Simulation summary

Within DFT (LDA), K2Pb2Se5 (C2/c) is found to have a mean distance from the Pb site to its 5 nearest neighbours of 3.023 Å.